Simulation summary

We ran rev-vdW-DF2 on Mo2NbVSe8 (Pmm2) and found that its magnetic moment per atom is 0.00 Bohr magnetons per atom.
We ran rev-vdW-DF2 on the neutral Sn vacancy (VSn) in TiMnRhSn (F-43m) (32-atom supercell) (remark: doubtful: the moment doesn't fit the electron count, so bands are partly filled on this k-mesh) and found that its total spin moment per cell is 3.78 μB and its maximum spin magnetic moment on a single atom is 1.147 μB.